According to PBEsol, a neutral Hf antisite on the Pt site (HfPt) (site 1 of 5) in tetragonal ScHf₃Pt₁₂ (P4/mmm) (32-atom cell, from the pure elements) has a formation energy of 1.1 eV. At the PBEsol level, a neutral Ga vacancy (site 4 of 5) in In2Ga5Sb7 (R3m) (42-atom cell, from the pure elements) (remark: doubtful) shows a formation energy of 2.0 eV. According to HSE06, a neutral Pb vacancy (site 1 of 3) in Pb3Sn3S4Se2 (P3m1) (36-atom cell, from the pure elements) (remark: doubtful: it includes the strain energy of another functional's geometry) has a formation energy of 1.3 eV. According to MACE-MPA-0 (machine-learned potential), a neutral interstitial Ar atom (Arᵢ) in tetragonal Ba₄ZnAl (P4/mmm) (24-atom cell, from the pure elements) has a formation energy of -0.5 eV. At the optPBE-vdW level, a neutral vacancy on the Ba sublattice (VBa) in tetragonal Ba₂Au₃InGa₄ (P4̄m2) (30-atom cell, from the pure elements) (remark: doubtful: it includes the strain energy of another functional's geometry) shows a formation energy of 3.1 eV. At the PBEsol level, a neutral Fe antisite on the Co site (FeCo) in tetragonal Fe₆CoSi (P4/mmm) (32-atom cell, from the pure elements) shows a formation energy of 0.0 eV. According to r2SCAN, a neutral vacancy on the N sublattice (v_N) (site 4 of 4) in trigonal Hf₅VC₂N₄ (P3m1) (48-atom cell, from the pure elements) (remark: doubtful) has a formation energy of 2.1 eV. According to LDA, a neutral Sn-on-Ag antisite (next to 10 Ag and 2 Sn) in Ag7Sn (Fm-3m) (32-atom cell, Sn-rich) (remark: doubtful: it includes the strain energy of another functional's geometry) has a formation energy of 0.0 eV. According to OFR2, a neutral Si antisite on the Mo site (Si_Mo) in tetragonal VW₂MoSi₈ (P4/mmm) (48-atom cell, from the pure elements) (remark: doubtful: it includes the strain energy of another functional's geometry) has a formation energy of 5.4 eV. According to r2SCAN+rVV10, neutral interstitial S (Sᵢ) in trigonal cobalt(II) fluorosulfate (P3̄) (33-atom cell, from the pure elements) has a formation energy of 2.0 eV. According to PBEsol, a neutral Te vacancy (next to 3 Cd and 1 Mg) in Mg3Cd3S4Te2 (Cm) (36-atom cell, from the pure elements) has a formation energy of 1.6 eV. According to r2SCAN, a neutral Ba vacancy in BaIr2Sn2 (I4/mmm) (25-atom cell, from the pure elements) has a formation energy of 3.3 eV. According to r2SCAN+rVV10, a neutral vacancy on the Mg sublattice (VMg) (site 4 of 4) in monoclinic Mg₄Ni₅Sn₆ (Cm) (45-atom cell, from the pure elements) has a formation energy of 2.2 eV. According to r2SCAN, a neutral Hg antisite on the In site (HgIn) in orthorhombic RbHg₂InTe₄ (I222) (32-atom cell, from the pure elements) has a formation energy of 1.8 eV. According to r2SCAN+rVV10, a neutral Sn antisite on the Te site (SnTe) (next to 3 Sn) in hexagonal SnMoTe₄ (P6̄m2) (24-atom cell, from the pure elements) (remark: doubtful) has a formation energy of -0.2 eV. At the PET-MAD-S 1.6 (machine-learned potential) level, a neutral Se antisite on the Te site (SeTe) in tetragonal ordered ZnS₀.₅Se₀.₂₅Te₀.₂₅ (P4̄m2) (32-atom cell, from the pure elements) shows a formation energy of -0.7 eV.